Computed values

crystal & symmetry & system & functional & result \\
\hline
cadmium iodide (CdI2) & - & point defect S_I in a sheet, in-plane strain εxx = εyy = +1%, 12.5% S & DFT-r2SCAN & net spin magnetisation per cell 1 Bohr magnetons; largest atomic spin magnetic moment 0.474 Bohr magnetons \\
Al5BN6 & #146 & point defect Ge_B, 1 out of 4 & HSE06@PBE & theoretical maximum bandgap in the neighbourhood of the Fermi energy 3.271 eV; theoretical highest occupied to lowest unoccupied eigenvalue gap 1.165 eV; net spin magnetisation per cell 1 Bohr magnetons; largest atomic spin magnetic moment 0.168 Bohr magnetons \\
Ti3MoSi4 & Pmmm & neutral Ti vacancy (site 3 of 3), under -1.5% of biaxial strain in the (010) plane (on the ordered crystal's own axes), 32-atom cell, from the pure elements & DFT-PBEsol & defect formation enthalpy ΔHf 2.01 eV \\
HfSe4Sn & #12 & two-dimensional crystal, 2-layer & PBE+D3(BJ) & WF 5.81 eV \\
ordered Sn0.5Ge0.5F2 & #4 & two-dimensional crystal, 2-layer & r2SCAN+rVV10+SOC & theoretical smallest valence-to-conduction band gap at the same k-point 4.422 eV \\
Cd3HgSeTe3 & #160 & (11-20) surface, 11.3 Å thick film & DFT-PBEsol & theoretical band-gap energy 0.96 eV \\
Al8Cu4Y & #71 & - & SCAN & density of states within about 0.4 eV of the Fermi energy 0.256 states/eV per atom \\
Mo2SSe7W2 & #6 & - & r2SCAN+D3(BJ) & lattice parameter a 5.689 Å; lattice parameter b 3.285 Å; c-axis length 12.97 Å \\
SnGeS2 & Cm & (010) surface, 7.9 Å film & DFT-PBE & mean nearest-neighbor separation 2.504 Å; vertical distance between the film's topmost and bottommost nuclei 6.425 Å; shortest nearest-neighbor distance 2.420 Å \\
Zr5C2N3 & R-3m & - & DFT-PBE & density of states within about 0.4 eV of the Fermi energy 0.274 states/eV per atom \\
AlGaN2 & P-4m2 & (100) surface, 7.9 Å film & DFT-r2SCAN & mean nearest-neighbor separation 1.866 Å; vertical distance between the film's topmost and bottommost nuclei 6.316 Å; shortest nearest-neighbor distance 1.784 Å \\
O4TiW & #113 & (0 0 1) surface, 11.6 Å thick film & DFT-r2SCAN & specific surface energy 1.70 J m⁻² \\